Calculated properties

Q: What does ωB97M-V//ωB97X-D3(BJ) give for gaseous SiF4(py) (name: tetrafluoro(pyridine)silicon)?
A: The negative of the cation's reorganisation energy from the neutral geometry (cation fragments into a loose complex) is -1.12 eV and the ΔE for anion relaxation from the neutral equilibrium structure is -0.61 eV.

Q: What does ωB97M-V//ωB97X-D3(BJ) give for gaseous Ge(dmamp)2 (name: bis(1-dimethylamino-2-methyl-2-propoxo)germanium)?
A: The energy change on structural relaxation of the cation after vertical ionization is -0.89 eV.